DFT results

Pb2CdSnSe4 in R3m, (11-20) surface, 4.2 Å film by r2SCAN meta-GGA => EA 3.22 eV
GaAl2As3 in P63mc, (10-10) slab, t_film = 6.9 Å by HSEsol => EA 3.69 eV
Hf2S3Se in P-3m1, 2D slab, number of layers: 2 by optB86b-vdW => EA 5.36 eV
GdNbO4 in I41/a, (101) slab, t_film = 9.4 Å by r2SCAN meta-GGA => EA 1.58 eV
Sb2S3 in P-1, 2D slab, 1-layer by MVS => EA 3.09 eV
Sr2In2O5 in C2/m, (100) slab, t_film = 19.2 Å by HSEsol => EA 2.11 eV
NaCdAs in F-43m, (110) slab, t_film = 18.4 Å by DFT-LDA => EA 3.60 eV
Li2Nb2Se3S in P3m1, (11-20) slab, t_film = 5.2 Å by r2SCAN meta-GGA => EA 4.50 eV
Rb2NbO3F, slab model of the (100) surface, t ≈ 10 Å, outermost Rb atoms replaced with Cs by HSE06 hybrid DFT => EA 2.71 eV
BaAl2Ti2O8 in P-3, (10-11) slab, t_film = 8.2 Å by HSE06 hybrid DFT => EA 1.88 eV
CuBiO3 in P21/c, (001) slab, t_film = 12.6 Å by PBEsol+U => EA 4.94 eV
CdSn4Se5 in I4/mmm, (110) slab, t_film = 11.8 Å by r2SCAN meta-GGA => EA 3.59 eV
Sn5Se4 in P21/c, (010) slab, t_film = 11.4 Å by HSE06 hybrid DFT => EA 4.10 eV
RbScTe2 in P63/mmc, (11-20) surface, 8.5 Å film by r2SCAN meta-GGA => EA 2.88 eV
HfSn2S3Se3, 2D slab by TM (remark: doubtful) => EA 5.43 eV
Rh2MoO6 in P42/mnm, (001) slab, t_film = 9.0 Å by HSE06 hybrid DFT (remark: doubtful) => EA 3.72 eV
SrS3 in Aea2, (100) slab, t_film = 10.1 Å by DFT-LDA => EA 3.70 eV
TiCl2, substitutional Zr impurity at the Ti site in a sheet, 1/12 substitution by HISS => EA 3.12 eV
CuRuBr6 in C2/m, 2D slab, 1-layer by mBEEF => EA 6.37 eV
CsMgBi in P4/nmm, (100) slab, t_film = 12.5 Å by BLYP+D3(BJ) => EA 1.98 eV
Rb2KOCl in Cmcm, (110) slab, t_film = 11.8 Å by optPBE-vdW => EA 1.84 eV
Li2BrI in I-42d, (110) surface, 10.7 Å film by DFT (PBEsol) => EA 2.15 eV
Y2ScN3 in P-3m1, (11-20) slab, t_film = 6.7 Å by HSE06 hybrid DFT => EA 1.56 eV
CdHgS2 in P3m1, (11-20) slab, t_film = 10.4 Å by HSE12s => EA 4.24 eV
BaPbHgO2Br2 in Cm, (010) slab, t_film = 4.1 Å by HISS+SOC => EA 2.43 eV
Hf2CN4 in P-3m1, (11-20) slab, t_film = 3.5 Å by r2SCAN meta-GGA => EA 3.07 eV
Cd4AsSe2I in I-42m, (100) slab, t_film = 15.6 Å by DFT (PBEsol) => EA 4.15 eV
NiGaO3 in R-3, (001) surface, 8.8 Å film by HSE03 => EA 4.92 eV
Ba2MnB2O6 in C2/m, (010) slab, t_film = 8.0 Å by HSE06 hybrid DFT (remark: not the ground state) => EA 1.74 eV
Cs2BaSn2S4 in C2/m, (010) slab, t_film = 8.3 Å by HSE06 hybrid DFT => EA 1.69 eV
Ba2InO3Br in P4/nmm, (100) surface, 10.6 Å film by r2SCAN meta-GGA => EA 2.81 eV
scheelite-type ScVO4 in I41/a, (001) surface, 5.3 Å film by DFT (PBEsol) => EA 4.87 eV